Simulation summary

mTASK run on SbAsTe₃ (C2/m) finished: calculated band gap = 0.4 eV
r2SCAN run on CaMg3Au4 (P4/mmm) finished: density of states within about 0.2 eV of the Fermi level = 0.313 states/eV per atom
DD-RSH-CAM run on Sr4SnTe5 (I4/mmm), +0.75% uniaxial strain along [001] finished: calculated smallest direct gap = 1.206 eV
MACE-MPA-0 (machine-learned potential) run on GaAlP2 (P3m1), +2% uniaxial strain along [11-20] finished: energy relative to the unstrained cell = 2.898 meV/atom, uniaxial stress, positive in tension = 2.199 GPa
r2SCAN run on ordered Sc₀.₇₅Al₀.₂₅N (C2/m), under biaxial strain of -0.75% in the (001) plane finished: calculated smallest direct gap = 1.784 eV
r2SCAN run on ordered Mg₀.₂₅Hg₀.₇₅Se₀.₂₅Te₀.₇₅ (R3m), under biaxial strain of +0.8% in the (0001) plane finished: volume = 34 Å³ per atom
HSE06 run on intermetallic La₂AgAl₇ (P4̄m2) finished: density of states within about 0.2 eV of the Fermi level = 0.225 states/eV per atom
r2SCAN run on Mo2Ge (P-31m) (remark: doubtful: it relaxed to a cell whose proportions differ from the given one's by over 8%) finished: density of states within about 0.2 eV of the Fermi level = 0.480 states/eV per atom
r2SCAN run on In4AsPSb2 (I-4), -1% uniaxial strain along [001] finished: lattice constant a = 6.307 Å, lattice constant c = 12.38 Å, density = 5.452 g/cm³, mean distance to the nearest neighbour = 2.649 Å, shortest distance from P to its first shell of neighbours = 2.580 Å, longest distance from P to its first shell of neighbours = 2.580 Å
optB88-vdW run on 3R-tantalum(IV) sulfide, -3% strain along the [0001] axis, no transverse cell relaxation finished: density of states within about 0.2 eV of the Fermi level = 0.808 states/eV per atom, mean Fermi velocity = 2.568 10⁵ m/s, energy relative to the unstrained cell = 3.673 meV/atom, uniaxial stress, positive in tension = -2.148 GPa
PBEsol run on sodium calcium scandium fluoride (NaCaScF₆) (P3) finished: shear modulus (Hill average) = 46.67 GPa, Young's modulus (Hill average) = 119.4 GPa, elastic constant C11 = 157.0 GPa, elastic constant C12 = 58.03 GPa, elastic constant C13 = 63.82 GPa
PBEsol run on silver copper indium sulfide (AgCuIn₂S₄) (I4̄) finished: volume = 22 Å³ per atom